Computed values

According to HISS, a Si dangling bond (backed by two Si and one O) near the interface of Al2O3 on Si(001) (0.6 Å into the Si from interface 1, the upper (001) face of Si against Al2O3, total charge -1, reaction: Si-H + H in a bond of the channel → bare Si + H2) (remark: one path at one site in one model; the bonds that change differ from those named; the same calculation in HSE06 missed its lab check) has a forward barrier of 1.45 eV, a reverse barrier of 1.22 eV and a reaction energy (final less initial state) of 0.23 eV.
According to HSE06, O vacancy close to the Si(001)/SiO$_2$ interface (5.9 Å into the amorphous SiO2 from interface 1, total charge 0, reaction: Si-Si + HCl → Si-Cl + H-Si) (remark: one path at one site in one model; an end point may not be fully relaxed; may include a change elsewhere in the stack; not checked against measurements) has a forward barrier of 2.04 eV, a reverse barrier of 1.56 eV and a reaction energy (final less initial state) of 0.47 eV.